DFT results

- tau-boride Ni21B6Sb2: r²SCAN maximum on-site magnetic moment 0.55 Bohr magnetons, magnetisation μ0M 0.06 T, magnitude of the spin polarisation of the Fermi-level density of states 24 %, energy gain of the FM state over the most stable alternative spin configuration 17 meV per magnetic atom
- Ru3CaB2 (P6/mmm, No. 191): r²SCAN (remark: the magnetic order is undecided) maximum on-site magnetic moment 0.48 Bohr magnetons, magnetisation μ0M 0.25 T, magnitude of the spin polarisation of the Fermi-level density of states 50 %, energy gain of the FM state over the most stable alternative spin configuration 2 meV per magnetic atom
- MoO2 (Pnma, No. 62): r2SCAN+U maximum on-site magnetic moment 1.24 Bohr magnetons, magnetisation μ0M 0.65 T, magnitude of the spin polarisation of the Fermi-level density of states 100 %, energy gain of the FM state over the most stable alternative spin configuration 22 meV per magnetic atom
- CoMnB3 (Cmcm, No. 63): r²SCAN maximum on-site magnetic moment 2.59 Bohr magnetons, magnetisation μ0M 0.00 T, magnitude of the spin polarisation of the Fermi-level density of states 0.00 %, energy gain of the FM state over the most stable alternative spin configuration -94 meV per magnetic atom
- VCoSb (F-43m): r²SCAN maximum on-site magnetic moment 1.56 Bohr magnetons, magnetisation μ0M 0.24 T, magnitude of the spin polarisation of the Fermi-level density of states 100 %; vs lab value: saturation moment per atom = 0.06 μB (C1b, annealed at 850 C, weak itinerant ferromagnet, static magnetization)
- FeTaGe (Pnma, No. 62): r²SCAN maximum on-site magnetic moment 2.51 Bohr magnetons, magnetisation μ0M 0.00 T, magnitude of the spin polarisation of the Fermi-level density of states 0.00 %, energy gain of the FM state over the most stable alternative spin configuration -43 meV per magnetic atom
- Ti3Ge (I-4): r²SCAN (remark: the magnetic order is undecided) maximum on-site magnetic moment 0.39 Bohr magnetons, magnetisation μ0M 0.00 T, magnitude of the spin polarisation of the Fermi-level density of states 0.00 %, energy gain of the FM state over the most stable alternative spin configuration -3 meV per magnetic atom
- SnGa3Co4 (R-3m, No. 166): r²SCAN (remark: the magnetic order is undecided) maximum on-site magnetic moment 0.99 Bohr magnetons, magnetisation μ0M 0.00 T, magnitude of the spin polarisation of the Fermi-level density of states 0.00 %, energy gain of the FM state over the most stable alternative spin configuration -4 meV per magnetic atom
- Al3NiZr2 (R-3m, No. 166): r²SCAN maximum on-site magnetic moment 0.43 Bohr magnetons, magnetisation μ0M 0.00 T, magnitude of the spin polarisation of the Fermi-level density of states 0.00 %, energy gain of the FM state over the most stable alternative spin configuration -10 meV per magnetic atom
- VAl2O5 (C2/c, No. 15): r2SCAN+U maximum on-site magnetic moment 0.80 Bohr magnetons, magnetisation μ0M 0.00 T, energy gain of the FM state over the most stable alternative spin configuration -2 meV per magnetic atom
- Al5FeHo (P4/mmm, No. 123): r²SCAN (remark: 4f moments left out) maximum on-site magnetic moment 1.71 Bohr magnetons, magnetisation μ0M 0.00 T, magnitude of the spin polarisation of the Fermi-level density of states 0.00 %, energy gain of the FM state over the most stable alternative spin configuration -141 meV per magnetic atom
- SnTi3N (P4/mmm, No. 123): GGA-PBEsol (remark: the magnetic order is undecided) maximum on-site magnetic moment 0.20 Bohr magnetons, magnetisation μ0M 0.15 T, magnitude of the spin polarisation of the Fermi-level density of states 12 %, energy gain of the FM state over the most stable alternative spin configuration 4 meV per magnetic atom